Crystal, System, Method, Remark, Decadic logarithm of the uptake rate ratio r(Ru(0001))/r(SiOCH) at 150 °C, Decadic logarithm of the uptake rate ratio r(Ru(0001))/r(SiOCH) at 250 °C, Decadic logarithm of the uptake rate ratio r(Ru(0001))/r(SiOCH) at 350 °C
"bare Ru(0001) versus methylated amorphous SiO2 (a model of SiOCH), with 2.8 Si-CH3 and 1.4 OH per nm²", "initial uptake of tricarbonyl(trimethylenemethane)ruthenium after the inhibitor (dimethylamino)trimethylsilane (100 Pa; a full layer wherever it stays), precursor at 10 Pa", transition-state theory on r²SCAN+rVV10 (no better than guessing on published processes), "this method missed its lab check on sticking probabilities; first steps on ideal surfaces, not a film's selectivity; one patch of a glass that a learned potential made; the slab may have a lower form; this approach missed its lab check on selectivity; uptake on Ru(0001) is rough; uptake on SiOCH may be too low", 6.8, 5.3, 4.3